Crystal & Symmetry & Method & Result \\
\hline
BaLaNiNbO6 & P1 & r²SCAN+U & nearest neighbours (Nb–O) 1.97 Å; nearest neighbours (Ni–O) 2.08 Å; nearest neighbours (La–O) 2.45 Å; nearest neighbours (Ba–O) 2.63 Å \\
ZnAuLaGe$_2$ & No. 119 & r2SCAN & unscreened plasma energy of free electrons 3.77 eV; least unscreened plasma energy over polarisations 3.33 eV; lowest plasmon 13.48 eV; sunlight absorbed by an opaque piece 43 %; daylight through a 10 nm film 22 %; width of hyperbolic range 0.00 eV \\
WIrSe$_4$ & No. 8 & HSE06 & theoretical band gap 1.23 eV \\
Zn$_5$PdIr$_2$Mg$_2$ & No. 127 & r2SCAN & nearest neighbours (Ir–Zn) 2.52 Å; nearest neighbours (Mg–Ir) 2.58 Å; nearest neighbours (Pd–Zn) 2.71 Å \\